Within CCSD(T)//ωB97X-D3(BJ), the gas-phase dissociation ZrF3(NH2) → ZrF2(NH2) + F (remark: not checked against measurements) is found to have a D_0 of 6.69 eV.
Within HSE06 on r²SCAN geometries, heavily arsenic-doped 3C-SiC (F-43m, doping concentration 3.0×10²¹ cm⁻³, 6.25% Si-site substitution) (periodic neutral impurities, r2SCAN lattice of the undoped host, spin-orbit coupling neglected) (remark: not checked against measurements) is found to have a height of the Fermi level above the conduction band bottom in the undoped crystal with the same free-electron density and a uniform neutralising background of 1.017 eV.
Within LAK + Landauer transport, the Σ35 (513)[11-2] symmetric tilt grain boundary in rock-salt TiN (remark: the same calculation in r2SCAN missed its lab check on pure metals' clean boundaries) is found to have a specific resistance (resistance × area) of 0.987 fΩ m², a ⟨R⟩, average electron reflection probability of 55.4 % and a Landauer G/A of 0.5608 ×10¹⁵ S/m².
Within DFT-r2SCAN, polar orthorhombic (Pca21) HfO2 with Ti on 9.38% of the cation sites (σ = 0, single SQS configuration, Hf29Ti3O64) (remark: not checked against measurements) is found to have a VRH bulk modulus of 168 GPa and a modulus of rigidity (Hill average) of 105 GPa.
O located at the Σ7 (0001) twist grain boundary of hcp Ru (1 solute atom per 1.33 nm²) was studied in DFT-r2SCAN (remark: only its sign was checked against measurements), where its Rice-Wang embrittlement energy per solute atom, signed negative for embrittlers and positive for cohesion enhancers, solute at its lowest-energy site on either fracture surface equals -3.05 eV and its ΔW_sep per unit area with the solute on its preferred fracture surface, at the most stable site equals -0.37 J/m².
the dissociation of adsorbed CH3N(CH2)CH3 into adsorbed CH3N(CH)CH3 and H on the Al/Ni-terminated NiAl(110) surface was studied in RPBE//rev-vdW-DF2 (remark: not checked against measurements), where its reaction energy for separately adsorbed reactants and products equals 0.37 eV.
An O atom (bonded to 1 In, 1 Ga and 1 Zn; 2.75 Å from the defect) at interstitial H (charge +1; as a hydroxyl; nearest metals Zn at 2.5 Å, Zn at 2.6 Å, In at 2.6 Å, In at 2.6 Å and In at 2.8 Å) in amorphous In-Ga-Zn oxide (In:Ga:Zn = 5:1:6) was studied in DFT-r2SCAN (remark: such values missed their lab check; a learned potential made the glass), where its ¹⁷O C_Q equals 4.04 MHz and its asymmetry parameter η of the electric field gradient tensor equals 0.68.
outward diffusion of N at the Si-terminated hexagonal MoSi2(10-11) surface (1.4 N atoms/nm², from the most stable subsurface site within 2.15 Å of the surface to the most stable surface site) was studied in r²SCAN+rVV10 + harmonic transition-state theory on rescaled rev-vdW-DF2 geometries and vibrations (remark: not checked against measurements), where its base-10 logarithm of the rate constant in s⁻¹ at 200 °C equals 11.5, its base-10 logarithm of the rate constant in s⁻¹ at 300 °C equals 11.7 and its base-10 logarithm of the rate constant in s⁻¹ at 400 °C equals 11.9.
Within DFT-r2SCAN, an ordered substitutional alloy with As occupying 1/16 of the Si sites in silicon (Si) (Fd-3m, #227) (electrically neutral F-43m cell of Si15As, shear loading along [11-2] on (111), fully relaxed apart from the imposed shear) is found to have a length of the most stretched Si–Si bond at 36.7% shear strain of 2.422 Å, a length of the most stretched Si–Si bond at 38.5% shear strain of 2.426 Å, a length of the most stretched Si–Si bond at 42% shear strain of 2.433 Å, a length of the most stretched Si–Si bond at 45.5% shear strain of 2.440 Å and a length of the most stretched Si–Si bond at 49% shear strain of 2.447 Å.
Within r²SCAN+rVV10, a freestanding corundum-type Al2O3 (α phase, R-3c) nanosheet with (0001) faces and a thickness of 8 cation layers (reference cell for hkl: 4.8 × 4.8 × 13.0 Å, adsorbate loading per face: 2 HF per 20 Å²) (remark: not checked against measurements; sensitive to the arrangement of H) is found to have a CN_eff (cation layer 1 from the higher-E_vac side) of 5.0, a CN_eff (cation layer 2 from the higher-E_vac side) of 5.9, a CN_eff (cation layer 3 from the higher-E_vac side) of 5.8, a CN_eff (cation layer 4 from the higher-E_vac side) of 5.8, a CN_eff (cation layer 5 from the higher-E_vac side) of 5.8 and a CN_eff (cation layer 6 from the higher-E_vac side) of 5.8.
A surface Si atom (bonded to 2 Si and Ge; 0.9 Å below the surface's top heavy atom) of clean p(2×2)-reconstructed Si0.5Ge0.5(100) surface with asymmetric dimers was studied in r²SCAN+rVV10 (remark: one random arrangement of the alloy), where its Si-Si bond length (min) equals 2.32 Å, its maximum Si–Si bond length equals 2.33 Å and its length of the Si–Ge bond equals 2.46 Å.
Within DFT-HSE06, H_i near the Al2O3/Al0.25Ga0.75N(0001) interface (1.4 Å into the amorphous Al2O3 from interface 1, the Ga face, (0001), of Al0.25Ga0.75N against Al2O3, bonded to 1 H at charge +1, bonded to 1 Al + 1 Ga at charge -1) (remark: one site in one model; the defect moves or rebonds away from this site; this method missed its lab check) is found to have an isotropic Ga-69 hyperfine coupling constant of the atom with the largest spin density, charge state 0 of 2931.3 MHz.